First-principles data

We ran r2SCAN ΔSCF on r2SCAN+rVV10 geometries on a C atom (bonded to 2 H and 2 C) of intact adsorbed EtCOOH on fluorinated monoclinic HfO2(-111), with 18.3 F per nm² (coverage 0.76 per nm²) (remark: its lab check passed, but had no case like this; the surface is metastable, as it has a lower form; a bond of the surface opens) and found that its binding energy E_b of the carbon 1s level with respect to the vacuum level of the surface without adsorbates (calibrated to one measured line) is 291.69 eV.